Computed values

Q: What does r2SCAN+rVV10 give for Ba2IrO4 [I4/mmm]?
A: The heat of formation is -2.19 eV atom⁻¹.

Task: estimate the r2SCAN meta-GGA result for Si3O4BrCl3 [C2].
Answer: heat of formation -2.23 eV atom⁻¹

Task: estimate the HSEsol result for AsP3 [R3m].
Answer: heat of formation 0.23 eV atom⁻¹

Task: estimate the r2SCAN meta-GGA result for K2VAsO5 [Pma2].
Answer: heat of formation -2.12 eV atom⁻¹

Task: estimate the r2SCAN+rVV10 result for RbPaSe3 [I4/mcm].
Answer: heat of formation -1.59 eV atom⁻¹

Q: What does DFT (PBEsol) give for TiPd [P21/m]?
A: The heat of formation is -0.57 eV atom⁻¹.

Task: estimate the r2SCAN+U result for BaLa3Fe4O12 [R32].
Answer: heat of formation -2.67 eV atom⁻¹

Q: What does r2SCAN meta-GGA give for LiLuO2 [C2/c]?
A: The heat of formation is -3.13 eV atom⁻¹.

Task: estimate the r2SCAN+rVV10 result for LaLuSeS2 [Cmc21].
Answer: heat of formation -2.41 eV atom⁻¹

Task: estimate the r2SCAN meta-GGA result for RbScO2 [P63/mmc] (no spin).
Answer: heat of formation -2.94 eV atom⁻¹

Task: estimate the r2SCAN meta-GGA result for MnPt2Cu [P4/mmm].
Answer: heat of formation -0.47 eV atom⁻¹

Task: estimate the DFT (PBE) result for Ce2Ti7N11 [C2/m].
Answer: heat of formation -1.53 eV atom⁻¹